Crystal	Space group	Method	Result
Ce₂PaO₆	P3̄m1	r2SCAN meta-GGA	average Ce Bader charge 2.31 e; average Pa Bader charge 2.98 e; average O Bader charge -1.27 e
KBeScS₃	Cmcm	r2SCAN meta-GGA	average K Bader charge 0.84 e; average Be Bader charge 1.67 e; average Sc Bader charge 1.88 e; average S Bader charge -1.46 e
Mg₈Pt₂In	C2/m	r2SCAN meta-GGA	average Mg Bader charge 1.39 e; average Pt Bader charge -4.19 e; average In Bader charge -2.76 e
Rb₄AuH₂F	P2/m	r2SCAN+rVV10	average Rb Bader charge 0.80 e; average Au Bader charge -0.78 e; average H Bader charge -0.76 e; average F Bader charge -0.89 e
Cu₆TiNbTe₈	P4̄m2	r2SCAN+rVV10	average Cu Bader charge 0.13 e; average Ti Bader charge 1.46 e; average Nb Bader charge 1.28 e; average Te Bader charge -0.44 e
Pd₄AgSb	C2/m	r2SCAN meta-GGA	average Pd Bader charge -0.18 e; average Ag Bader charge 0.10 e; average Sb Bader charge 0.61 e
YZn3Ga2	Immm	r2SCAN meta-GGA	average Y Bader charge 1.58 e; average Zn Bader charge -0.18 e; average Ga Bader charge -0.53 e
C₇HClKNO₄	P2₁/c	r2SCAN+rVV10	average K Bader charge 0.90 e; average C Bader charge 0.68 e; average O Bader charge -1.20 e; average N Bader charge -1.32 e; average H Bader charge 0.67 e; average Cl Bader charge -0.20 e
ordered Sr₀.₇₅Ca₀.₂₅Zn₂	R3m	r2SCAN meta-GGA	average Sr Bader charge 1.22 e; average Ca Bader charge 1.30 e; average Zn Bader charge -0.62 e
ordered Zr₀.₅Ti₀.₅In	P4/mmm	r2SCAN meta-GGA	average Zr Bader charge 0.89 e; average Ti Bader charge 0.83 e; average In Bader charge -0.86 e
barium tritelluride	Pmm2	r2SCAN+rVV10	average Ba Bader charge 1.44 e; average Te Bader charge -0.48 e
SrBiSe₂F	P4/nmm	r2SCAN+rVV10	average Sr Bader charge 1.63 e; average Bi Bader charge 1.13 e; average Se Bader charge -0.95 e; average F Bader charge -0.86 e
CaSn₂Sb₂	Cmcm	r2SCAN+rVV10	average Ca Bader charge 1.38 e; average Sn Bader charge 0.06 e; average Sb Bader charge -0.75 e
Sr₃CaAs₂N	Immm	r2SCAN+rVV10	average Sr Bader charge 1.40 e; average Ca Bader charge 1.40 e; average As Bader charge -1.93 e; average N Bader charge -1.73 e
Y₄Pd₂InGe₄	C2/m	r2SCAN meta-GGA	average Y Bader charge 1.64 e; average Pd Bader charge -0.84 e; average In Bader charge -0.48 e; average Ge Bader charge -1.10 e
La₁₂Cu₅Bi	Immm	r2SCAN meta-GGA	average La Bader charge 0.75 e; average Cu Bader charge -1.45 e; average Bi Bader charge -1.75 e
Pd₃In₂P	Cmcm	r2SCAN meta-GGA	average Pd Bader charge -0.37 e; average In Bader charge 0.62 e; average P Bader charge -0.13 e
WNiRh₂	Pmmn	r2SCAN meta-GGA	average W Bader charge 1.06 e; average Ni Bader charge -0.08 e; average Rh Bader charge -0.49 e
Cs₄NaHf₃H₂F₁₉	P2₁/m	r2SCAN meta-GGA	average Cs Bader charge 0.94 e; average Na Bader charge 0.91 e; average Hf Bader charge 2.92 e; average H Bader charge 0.75 e; average F Bader charge -0.79 e
Sc₆AuAl₃	P2₁/m	r2SCAN meta-GGA	average Sc Bader charge 1.29 e; average Au Bader charge -2.58 e; average Al Bader charge -1.72 e
Na₄La₃NpTe₈	R3̄m	r2SCAN+rVV10	average Na Bader charge 0.86 e; average La Bader charge 1.75 e; average Np Bader charge 1.69 e; average Te Bader charge -1.29 e
MgGeF₆·6H₂O	P2₁/c	r2SCAN+rVV10	average Mg Bader charge 1.78 e; average Ge Bader charge 2.80 e; average O Bader charge -1.29 e; average H Bader charge 0.64 e; average F Bader charge -0.76 e
Ca₃Mg₂In	Cmmm	r2SCAN meta-GGA	average Ca Bader charge 1.24 e; average Mg Bader charge -0.91 e; average In Bader charge -1.91 e
AcOsSi₂	P2₁/m	r2SCAN meta-GGA	average Ac Bader charge 1.64 e; average Os Bader charge -1.54 e; average Si Bader charge -0.05 e